DFT results

| Compound | Symmetry | Functional | Remark | Result |
|---|---|---|---|---|
| LaZn2 | Imma, #74 | r²SCAN | - | % change in a per 1% change in cell volume 0.17; percent change in lattice parameter b per 1% change in volume 0.08; relative change in cell parameter c (%) for a relative volume change of 1% 0.76 |
| MgSnAsP | I212121 | r2SCAN+rVV10 | - | % change in a per 1% change in cell volume 0.36; percent change in lattice parameter b per 1% change in volume 0.31; relative change in cell parameter c (%) for a relative volume change of 1% 0.34 |
| Ti3InO | Cmcm, #63 | r²SCAN | - | % change in a per 1% change in cell volume 0.30; percent change in lattice parameter b per 1% change in volume 0.38; relative change in cell parameter c (%) for a relative volume change of 1% 0.32 |
| Bi2O2(SeO4) | Ccce, #68 | r²SCAN | - | % change in a per 1% change in cell volume 0.35; percent change in lattice parameter b per 1% change in volume 0.28; relative change in cell parameter c (%) for a relative volume change of 1% 0.37 |
| scheelite lutetium orthoniobate | - | r²SCAN | - | % change in a per 1% change in cell volume 0.27; relative change in cell parameter c (%) for a relative volume change of 1% 0.46 |
| trigonal holmium(III) hydride | - | r²SCAN | In frozen waves, with the same functional and other k-points, the mode nearest to the one at 294i cm⁻¹ lies at 255i, so that frequency is doubtful | % change in a per 1% change in cell volume 0.30; relative change in cell parameter c (%) for a relative volume change of 1% 0.40 |
| MoPt2 | Immm, #71 | r²SCAN | - | % change in a per 1% change in cell volume 0.35; percent change in lattice parameter b per 1% change in volume 0.31; relative change in cell parameter c (%) for a relative volume change of 1% 0.34 |
| ordered Sn0.25Ge0.75 | P-4m2, #115 | r²SCAN | - | % change in a per 1% change in cell volume 0.34; relative change in cell parameter c (%) for a relative volume change of 1% 0.31 |
| chalcopyrite zinc tin diarsenide | I-42d, #122 | r2SCAN+rVV10 | - | % change in a per 1% change in cell volume 0.34; relative change in cell parameter c (%) for a relative volume change of 1% 0.32 |
| Sr2Zr7O16 | R-3, #148 | r²SCAN | - | % change in a per 1% change in cell volume 0.35; relative change in cell parameter c (%) for a relative volume change of 1% 0.31 |
| AgCu2PS4 | I-42m, #121 | r²SCAN | - | % change in a per 1% change in cell volume 0.27; relative change in cell parameter c (%) for a relative volume change of 1% 0.45 |
| alpha-PbO2-type magnesium difluoride | - | r²SCAN | - | % change in a per 1% change in cell volume 0.39; percent change in lattice parameter b per 1% change in volume 0.31; relative change in cell parameter c (%) for a relative volume change of 1% 0.30 |